DFT results

Compound  Case  Functional  Remark  Energy of the transition state relative to the neutral passivated site alone and a hole at the valence edge of 4H-SiC [eV]  Energy of the final state relative to the neutral passivated site alone and a hole at the valence edge of 4H-SiC [eV]
a C dangling bond (backed by three Si) near the interface of SiO2 on the polar faces of 4H-SiC (model 3)  0.8 Å into the 4H-SiC from interface 2, the C face, (000-1), of 4H-SiC against SiO2, total charge +1, reaction: C-H → bare C + H in a nearby bond  HISS  one path at one site in one model; the bonds that change differ from those named; the same calculation in HSE06 missed its lab check  3.10  2.13